{"compound": "elemental ruthenium (Ru)", "space_group": "P63/mmc, No. 194", "system": "[1-100]-oriented open step edge on the (0001) face, unreconstructed monatomic steps, vicinal (1 1 -2 11) surface, terrace width 7.4 Å, averaged over the two alternating steps", "method": "r²SCAN+rVV10 on rescaled PBEsol geometries", "remark": "this method missed its lab check", "ledge formation energy per edge repeat unit [meV]": 1220, "step energy per unit length [meV/Å]": 260.8}
{"compound": "amorphous Si3N4, surface groups: 4.3 NH2/nm² + 4.3 NH/nm²", "system": "reaction N-H* + AlEt3 → N-AlEt2* + C2H6 (AlEt3 = triethylaluminium), 1.16 nm² supercell", "method": "ωB97M-V//r²SCAN+rVV10", "remark": "not checked against measurements; its edge-sharing tetrahedra may be unusually reactive; one patch of a glass that a learned potential made; the slab has a lower form", "reaction energy with the products still adsorbed, referenced to the separated reactants [eV]": -1.99, "reaction energy to the fully separated products, referenced to the separated reactants [eV]": -1.72, "overall energy change from isolated reactants to isolated products (with annealing of the surface) [eV]": -2.41, "byproduct desorption energy, E_des [eV]": 0.27}
{"compound": "bare Ru(0001) surface versus a methylated amorphous SiO2 surface used to model SiOCH, with 2.8 Si-CH3 and 1.4 OH per nm²", "system": "initial uptake of (2,4-dimethylpentadienyl)(ethylcyclopentadienyl)ruthenium after the inhibitor 3-hexyne (100 Pa; a layer with a one-molecule gap in each cell wherever it stays), precursor pressure of 10 Pa", "method": "transition-state theory on rev-vdW-DF2//r²SCAN+rVV10 (no better than guessing on published processes)", "remark": "this method missed its lab check on sticking probabilities; first steps on ideal surfaces, not a film's selectivity; one patch of a glass that a learned potential made; the slab may have a lower form; this approach missed its lab check on selectivity; uptake on Ru(0001) is rough; uptake on SiOCH may be too low", "log10 of the ratio of the uptake rate on Ru(0001) to that on SiOCH at 250 °C": -1.9, "log10 of the ratio of the uptake rate on Ru(0001) to that on SiOCH at 350 °C": -1.7}
{"compound": "amorphous Ga2O3 (a-Ga2O3)", "system": "O vacancy (charge +1; the missing O was bonded to 3 Ga; nearest metals Ga at 1.7 Å, Ga at 2.1 Å, Ga at 2.4 Å, Ga at 3.2 Å and Ga at 3.4 Å)", "method": "HSE06", "remark": "not checked against measurements; a learned potential made the glass", "energy with respect to the mean of the two adjacent charge states (positive means this state is never stable) [eV]": 0.52}
{"compound": "gas-phase dissociative ionization e⁻ + InBr3(NHMe2) → InBr3⁺ + HNMe2 + 2 e⁻", "method": "ωB97M-V//ωB97X-D3(BJ)", "remark": "not checked against measurements", "thermodynamic threshold (T = 0 K) [eV]": 11.62}
{"compound": "the reaction cyclo[C(CH2CH3)(SiCl)CHCHCHCH]* → (EtCp)* + SiCl* on Ni/Si-terminated NiSi(010) (axes b < a < c)", "method": "optB88-vdW//rev-vdW-DF2", "remark": "not checked against measurements", "reaction energy E_rxn, non-interacting separate adsorbates [eV]": -0.45}
{"compound": "polar orthorhombic (Pca21) ZrO2 with Ni on 9.38% of the cation sites and compensating vacancies on 4.69% of the O sites", "system": "0 GPa, Zr29Ni3O61 quasirandom supercell, single configuration", "method": "r2SCAN", "remark": "not checked against measurements", "BH [GPa]": 172, "GH [GPa]": 78}
{"compound": "free-standing wurtzite (P6_3mc) GaN(0001) slab with 10 cation layers", "system": "before adsorption", "method": "r²SCAN+rVV10", "remark": "not checked against measurements; the relaxation didn't fully converge", "ECoN in cation layer 7 (numbered from the positive face of the polarization)": 4.0, "ECoN in cation layer 8 (numbered from the positive face of the polarization)": 4.0, "ECoN in cation layer 9 (numbered from the positive face of the polarization)": 4.0, "ECoN in cation layer 10 (numbered from the positive face of the polarization)": 3.8}